r²SCAN gives a Co3In/a-HfSiO4 stack (remark: a learned potential made the glass; this method failed a lab check: effective work function on HfO₂) an effective work function of 4.316 eV.

r²SCAN gives crystalline Hf3AlC4 on amorphous HfO2 with 7 O/nm² between them (remark: a learned potential made the glass; this method failed its lab check) an effective work function of 3.756 eV.

r²SCAN gives a largely disordered LuPt/a-Al2O3 stack, with 2 interfacial O atoms per nm² (remark: a learned potential made the glass; this method failed its lab check) an effective work function of 3.608 eV.

r²SCAN predicts that a crystalline Nb3ScN4/a-ZrO2 stack, with 2 interfacial O atoms per nm² (remark: a learned potential made the glass; this method failed its lab check) has an effective work function of 4.258 eV.